Computed values

| Crystal | Symmetry | System | Method | Remark | Surface energy [J/m2] |
|---|---|---|---|---|---|
| Sc-Hf-Cu compound Sc3HfCu2 | P4mm, tetragonal | (110) surface plane, 4.5 Å film | SevenNet-l3i5 (machine-learned potential) | - | 0.94 |
| Y-Au-Sn compound YAu4Sn | P4/mmm, tetragonal | (101) surface plane, 13.5 Å film | r2SCAN meta-GGA | - | 1.02 |
| C2 N1 Te3 Y6(010) | C2/m, monoclinic | 16.9 Å film | DFT (PBEsol) | - | 1.27 |
| FrKCl2 (francium potassium chloride) | R-3m, rhombohedral | (11-20) surface plane, 7.0 Å film | r2SCAN meta-GGA | - | 0.23 |
| C4 Nb1 Si1 Ti2(11-20) | P3m1, trigonal | 8.1 Å film | DFT (PBEsol) | - | 2.02 |
| PtAu3 | Pmmm | (110) surface, 4.6 Å film | HSE06 hybrid DFT | doubtful: it includes the strain energy of another functional's geometry | 1.05 |
| ZrTaW2C4 | P21/m | (010) surface, 7.8 Å film | r2SCAN+SOC | doubtful: it includes the strain energy of another functional's geometry | 3.05 |
| Ba3In2As4 (barium indium arsenide) | C2/m, monoclinic | (010) surface plane, 8.8 Å film | r2SCAN meta-GGA | - | 0.62 |
| B1 Ga4 N1 P4(010) | Cm, monoclinic | 3.6 Å film | MACE-MPA-0 (machine-learned potential) | - | 0.46 |
| As2 Co1 O6(11-20) | P-31m, trigonal | 9.6 Å film | DFT-LDA | not the ground state; doubtful: it includes the strain energy of another functional's geometry | 1.60 |
| Ti-V-Cr-Mn compound TiVCrMn | P4mm, tetragonal | (110) surface plane, 10.2 Å film | HSE06 hybrid DFT | doubtful: it includes the strain energy of another functional's geometry | 3.04 |
| Y4RuCu3 | P4/mmm | (110) surface, 4.8 Å film | PET-OMat-S (machine-learned potential) | - | 0.95 |